Calculated properties

monoclinic ordered Cd0.5Zn0.5Te0.75Se0.25 [C2]
functional: r²SCAN, on the structure from r²SCANh, of the electrons alone, at long wavelengths
index of refraction computed with r²SCAN: 2.735
birefringence Δn (r2SCAN): 0.026